Calculated properties

| formula | symmetry | system | functional | volume [Å³/atom] |
|---|---|---|---|---|
| Y3CoZn2 | P4/mmm | at 1 GPa | GGA-PBEsol | 20 |